DFT results

According to r2SCAN meta-GGA, Hᵢ in cobalt monoboride (CoB) (Pnma) has an interstitial hydrogen binding energy of -1.25 eV, a relaxation volume of one H interstitial of 2.5 Å³ and a Δμ_tot of the cell upon incorporation of a single H atom of 0.00 μ_B.